Calculated properties

HSE06 run on bixbyite In2O3 (Ia-3), S on O's site, charge +1, spin 1/2, about C1 symmetry, nucleus: In with 6 O at 2.11 to 2.33 Å, 4.58 Å from the atom with the most spin (remark: this charge is never the stable one; the isotropic part lacks core polarization) finished: smallest-magnitude principal component of the indium-115 hyperfine interaction = -90.4 MHz, intermediate-magnitude principal value of the ¹¹⁵In hyperfine tensor = -107 MHz, largest-magnitude principal component of the indium-115 hyperfine interaction = -108 MHz
HSE06 run on monoclinic IGZO (P2/m), S_O, Ga and Zn ordered in rows, charge +1, spin 1/2, on the O site with 2 Ga and 2 Zn at a mean 2.03 Å, about Cs symmetry, nucleus: In with 6 O at 2.14 to 2.24 Å, 4.64 Å from the atom with the most spin, mean of 2 alike (remark: this charge is never the stable one; the isotropic part lacks core polarization) finished: smallest-magnitude principal component of the indium-115 hyperfine interaction = -22.6 MHz, intermediate-magnitude principal value of the ¹¹⁵In hyperfine tensor = -24.5 MHz, largest-magnitude principal component of the indium-115 hyperfine interaction = -24.7 MHz